Calculated properties

Crystal  Symmetry  System  Method  Remark  ¹¹B isotropic HFCC [MHz]  A_dip(¹¹B) (A∥ = A_iso + 2A_dip) [MHz]
h-BN  P63/mmc  Mg on B's site next to Si on B's site, at the measured lattice, charge +1, spin 1/2, about C1 symmetry, nucleus: B with 3 N at 1.43 to 1.44 Å, 1.43 Å from the atom with the most spin  r2SCAN on HSE06 geometries  in a test radical the isotropic part was over 25% off the all-electron value  -22.6  4.32